DFT results

Compound & Method & Formation enthalpy [eV atom⁻¹] \\
\hline
fergusonite yttrium niobate & MACE-MPA-0 (machine-learned potential) & -3.27 \\